Calculations on the (0001) face of CsPt3In5Ga (R-3m, rhombohedral) with r²SCAN+rVV10 yield a surface formation energy of 0.14 J m⁻².

With r²SCAN, we obtain for the (21-1) face of Be3GePN5 (C2, monoclinic) (remark: may be polar) a surface formation energy of 2.53 J m⁻².

With r²SCAN, we obtain for the (100) surface of Li2ZnSnSe2S2 (P21) a surface formation energy of 0.27 J m⁻².

Calculations on the (120) face of Mg12TeS11 (Pmmm, orthorhombic) with r²SCAN yield a surface formation energy of 0.52 J m⁻².

Calculations on the (310) face of TlIn3Se4 (I422, tetragonal) with r²SCAN+rVV10 yield a surface formation energy of 0.37 J m⁻².

Calculations on the (021) face of TaWMoAl (Pmmm, orthorhombic) with r²SCAN yield a surface formation energy of 3.02 J m⁻².

With r²SCAN, we obtain for the (112) surface of La2Ni2Zn (Immm) (no spin) a surface formation energy of 0.91 J m⁻².

With r²SCAN, we obtain for the (010) surface of LiMgZnAlS4 (Pc) a surface formation energy of 0.55 J m⁻².

With r²SCAN, we obtain for the (010) face of K2Mo2O7 (C2/m, monoclinic) a surface formation energy of 0.19 J m⁻².

With r²SCAN+rVV10, we obtain for the (111) face of Nb4O5 (P4_2/nmc, tetragonal) a surface formation energy of 2.18 J m⁻².

With GGA-PBEsol, we obtain for the (103) face of ScRh5Al7 (Imm2, orthorhombic) a surface formation energy of 1.81 J m⁻².

With r²SCAN+rVV10, we obtain for the (010) face of Ra2P2S6 (P-1, triclinic) a surface formation energy of 0.33 J m⁻².